First-principles data

1. NbW₃ intermetallic [P2/m]: PBEsol average W-site bond length (8 nearest neighbors) 2.752 Å